First-principles data

crystal, space group, method, result
NiCoYLaSe₆, R3, PET-OMat-S (machine-learned potential), isotropic shear modulus μ (Hill approximation) 22.93 GPa; Hill Young's modulus E_H 62.77 GPa; highest zone-center phonon frequency of the computed cell 203.5 cm^-1; energy relative to the composition-weighted average of La₂CoNiSe₆ and Y₂CoNiSe₆ in their R-3 forms 7.950 meV per atom; Poisson's ratio ν_H in the Hill approximation 0.369; polycrystalline P-wave velocity 4.115 km s⁻¹
VWS₃Te, P3m1, r2SCAN+D3(BJ), V/N 19.4 A^3/atom
Sn₂Sc₂La₂N, I4/mmm, DFT (LDA), heat of formation -1.24 eV/atom
Cu₂LaGeSi, I4mm, PET-OMat-S (machine-learned potential), isotropic shear modulus μ (Hill approximation) 60.75 GPa; Hill Young's modulus E_H 151.4 GPa; elastic modulus C11 182.7 GPa; elastic modulus C12 44.64 GPa; elastic modulus C13 70.47 GPa; elastic modulus C33 157.6 GPa